First-principles data

CsKBa2I6 in R3 by r2SCAN+rVV10 => occupation n_5p per Cs atom 6.0, normalized first moment of the occupied Cs 5p projected density of states about the VBM -6.90 eV, occupation n_3p per K atom 6.0, normalized first moment of the occupied K 3p projected density of states about the VBM -12.37 eV, occupation n_5p per Ba atom 6.0, normalized first moment of the occupied Ba 5p projected density of states about the VBM -11.86 eV
trigonal Cs3Tl2AgBr9 in P-3m1 by r2SCAN+rVV10 => CIE 1976 lightness 52, redness (a*) 5, yellowness (b*) 29, colour coordinate C* (CIELAB) 29
tetragonal Mg15In4Ga in P4/mmm by r²SCAN => occupation n_4p per Ga atom 3.5, centre of gravity of the occupied Ga 4p states with respect to the Fermi energy -2.43 eV
tetragonal CaLaAg4Si4 in P4/mmm by r²SCAN => interband ε2 averaged over 800–2500 nm 22
Ba2Ca3Al3Ge4 in P-62m by r²SCAN => unscreened plasma energy of the conduction electrons 2.34 eV, minimum unscreened plasma energy over polarizations 1.35 eV, lowest-energy plasmon 0.91 eV, above-plasmon transparency window width 0.00 eV, fraction of incident sunlight absorbed by an opaque specimen 60 %, luminous transmittance T_lum for a 10 nm thin film 33 %
hydrochlorothiazide form I (C7H8ClN3O4S2) by r2SCAN+rVV10 shifted to the HSE06 gap => real part of the refractive index for E ∥ b at 589 nm 1.60, refractive index n at 4° from [100] (λ = 589 nm) 1.78, index of refraction at 589 nm almost perpendicular to the ab-plane 1.97
monoclinic USb2S6 in C2/m by r2SCAN+rVV10 => electron effective mass parallel to the layers 2.3 m_0, m*_DOS (electrons) 6.0 m_0, Nc at 300 K 3.7e+20 per cm³, energy of the next conduction band above the lowest one 0.00 eV, hole eff. mass 5.4 m_0, intralayer hole effective mass 3.9 m_0
BiSb2 in P-3m1 by r2SCAN+rVV10 => ωp 1.85 eV, root-mean-square Fermi velocity 7.52 ×10⁵ m/s, electrical resistivity times electron MFP 112 ×10⁻¹⁶ Ω m², smallest principal plasma frequency 1.83 eV, largest principal value of ωp 1.90 eV, product of resistivity and electron mean free path along the most favourable axis 103 ×10⁻¹⁶ Ω m²
K2FeGeO4 in I-4 by r2SCAN+U shifted to the HSE06 gap => refractive index extrapolated to infinite wavelength 1.74, high-frequency relative permittivity 3.02, real part of the complex refractive index at 589 nm 1.77, birefringence Δn at long wavelengths 0.004, optical birefringence at 589 nm 0.008, Abbe no. 32
tetragonal AgCu2TeSe4 in I-42m by r2SCAN+rVV10 => ωp 2.01 eV, root-mean-square Fermi velocity 2.33 ×10⁵ m/s, electrical resistivity times electron MFP 32.8 ×10⁻¹⁶ Ω m², smallest principal plasma frequency 1.95 eV, largest principal value of ωp 2.13 eV, product of resistivity and electron mean free path along the most favourable axis 32.7 ×10⁻¹⁶ Ω m²
hexagonal Zn3Al4 in P6/mmm by r²SCAN => smallest zinc–zinc separation d_min 2.47 Å, smallest aluminum–aluminum separation d_min 2.52 Å
monoclinic Ba3SrIr2O9 in C2/c by r²SCAN => maximum local spin magnetic moment μ_spin within a sphere 0.35 μB, total energy of the lowest non-AM ordering minus that of the lowest AM ordering -15 meV per magnetic atom
cubic Ca4SbTe3 in Pm-3m by r2SCAN+rVV10 => mean atoms-in-molecules (AIM) charge on Ca 1.45 e, mean atoms-in-molecules (AIM) charge on Sb -1.52 e, mean atoms-in-molecules (AIM) charge on Te -1.43 e
KMn5Br12 in C2/m by r2SCAN+U+rVV10 => formation energy from the elements -1.23 eV per atom
orthorhombic K2CoF5 in Pmmm by r2SCAN+U => mean atoms-in-molecules (AIM) charge on K 0.91 e, mean atoms-in-molecules (AIM) charge on Co 1.96 e, mean atoms-in-molecules (AIM) charge on F -0.76 e
monoclinic V2WI12 in C2/m by r2SCAN+U+rVV10 => formation energy from the elements -0.30 eV per atom
CaCu4Au8 in I4/mmm by r²SCAN => electronic DOS at the Fermi energy 0.26 per eV per atom
BaCeInBr6 in P-31c by r2SCAN+U => unsigned quadrupole coupling constant (QCC) of In 22.8 MHz, highest zero-field quadrupole resonance frequency of the In nuclei 3.80 MHz, electric field gradient Vzz at Br -7.89 ×10²¹ V/m², asymmetry parameter of the electric field gradient at Br 0.80, unsigned quadrupole coupling constant (QCC) of Br 58.9 MHz, highest zero-field quadrupole resonance frequency of the Br nuclei 32.4 MHz
SrZn(SeO4)2 in R-3 by r2SCAN shifted to the HSE06 gap => E_onset (direct absorption, α = 1/μm) 5.85 eV, theoretical absorption threshold measured from the band-gap energy 0.54 eV, E_onset (direct absorption, α = 10/μm) 6.33 eV, direct contribution to the absorption coefficient at 589 nm 0.00 per μm, ideal solar cell efficiency for a 0.5 μm thick absorber with direct absorption only 0.0 %
monoclinic Cs2Cd2Se2S in C2/m by r2SCAN with spin–orbit coupling => split-off energy Δso 0.21 eV, valence-band spin splitting 0.00 meV, valence-band spin-splitting coefficient α 0.00 eV Å, spin splitting of the conduction band 0.00 meV, spin-splitting strength α in the conduction band 0.00 eV Å
trigonal NaMnPuCl6 in P-31c by r2SCAN+U+rVV10 => magnetic moment 0.00 μB/atom
monoclinic Fe3Br8 in C2/m by r2SCAN+U+rVV10 => magnetic moment 0.00 μB/atom
orthorhombic BaYb2CoO5 in Pnma by HSE => theoretical direct gap Eg^dir 3.39 eV
monoclinic La4RuSe2S in P2/m by r2SCAN+rVV10 => unscreened plasma energy of the conduction electrons 2.69 eV, minimum unscreened plasma energy over polarizations 2.05 eV, lowest-energy plasmon 11.24 eV, fraction of incident sunlight absorbed by an opaque specimen 63 %, luminous transmittance T_lum for a 10 nm thin film 43 %, hyperbolic bandwidth 0.00 eV
trigonal ZnNb6Te8 in P-3 by r²SCAN => bandgap calculated with spin–orbit coupling (SOC) 0.00 eV
hexagonal Zr3RhAl3Si2 in P-62m by r²SCAN => wavelength at the reflectance minimum 490 nm, reflectance at the dip 48 %
triclinic C12H4CoS12 in P-1 by r2SCAN+rVV10 => mean atoms-in-molecules (AIM) charge on Co 0.76 e, mean atoms-in-molecules (AIM) charge on C -0.29 e, mean atoms-in-molecules (AIM) charge on H 0.12 e, mean atoms-in-molecules (AIM) charge on S 0.18 e
tetragonal Ba2Mg3In5 in P-4m2 by r²SCAN => Ba 5d projected DOS at the Fermi level (states/eV per Ba atom) 0.44, In 5s projected DOS at the Fermi level (states/eV per In atom) 0.037, In 5p projected DOS at the Fermi level (states/eV per In atom) 0.50
tetragonal Y5Ni2As in I4/mcm by r²SCAN => unsigned quadrupole coupling constant (QCC) of As 4.50 MHz, highest zero-field quadrupole resonance frequency of the As nuclei 2.25 MHz
triclinic C16H20Cl2NiO10 in P-1 by r2SCAN+rVV10 => spontaneous magnetization 0.049 T
rhombohedral Ag6TcF12 in R-3 by r²SCAN => spontaneous magnetization 0.041 T, spin polarisation P(EF) 100 %
tetragonal Sc2FeRh5B2 in P4/mbm by r²SCAN => Sc 3d projected DOS at the Fermi level (states/eV per Sc atom) 0.24, Fe 3d projected DOS at the Fermi level (states/eV per Fe atom) 0.53, Rh 4d projected DOS at the Fermi level (states/eV per Rh atom) 0.21, B 2p projected DOS at the Fermi level (states/eV per B atom) 0.14